First-principles data

Zn$_{5}$S$_{4}$Se [Cm, monoclinic], Vac$_\text{Zn}$ (q = 0) defect (site 5 of 5), 30-atom cell, from the pure elements by MACE-MPA-0 (machine-learned potential) => defect formation enthalpy ΔH$_{f}$ 3.63 eV
(0001) Sc$_{2}$O$_{3}$ surface [R$\bar{3}$c, rhombohedral], 7.2 Å film by rigid-ion Morse (force field) => surface energy per unit area 3.14 J/m²
Na2Zn [I4/mcm] by DFT-PBE => unit-cell parameter a 7.744 Å, lattice parameter c 5.485 Å, ρ$_{calc}$ 2.249 g/cm³, mean NN distance 3.050 Å, closest atom–atom distance 2.742 Å
ZrSn$_{3}$S$_{8}$ [P2/m, monoclinic] by r2SCAN+D3(BJ) => theoretical band gap E$_{g}$ 0.89 eV
GeSiO4 [P-421m], (001) surface, 11.2 Å film by DFT-r2SCAN => theoretical band gap E$_{g}$ 1.51 eV
10H-PbI2 [P3m1], sheet, 3 layers by PET-OMat-S+D3(BJ) (machine-learned potential) => cleavage energy E$_{cl}$ 0.20 J/m²
ScN, (001) film, about 14 Å thick, with Ti for the outermost Sc by DFT-PBEsol => net magnetic moment μ 0.00 μB per atom
PaIr$_{3}$ [P4/mmm, tetragonal], Ni$_\text{Ir}$ defect (site 2 of 2), under +2.4% of biaxial strain in the (001) plane, 1 in 24 by DFT-PBEsol => unit-cell parameter a 4.134 Å, lattice parameter c 3.938 Å, mean distance between the dopant and its 12 nearest neighbours 2.862 Å, ΔV/V (per-atom volumes) -0.435 %
Sb2S3 [Pnma], sheet, 1 layer by PBE+D3(BJ) => IP 5.39 eV
LaPt$_{2}$Si$_{2}$ [Cmme, orthorhombic], Ga$_\text{Si}$ defect (5-fold site), 1 in 12 by PET-OMat-S (machine-learned potential) => ΔE$_{sub}$ 0.27 eV
ScAl$_{3}$O$_{6}$ [Cm, monoclinic] by DFT (LDA) => volume per atom 9.3 Å3/atom
(0001) GaP surface [R$\bar{3}$m, rhombohedral], 6.3 Å film by DFT (LDA) => mean NN distance 2.229 Å, extent of the slab's atomic coordinates along the surface normal 4.770 Å, closest atom–atom distance 2.229 Å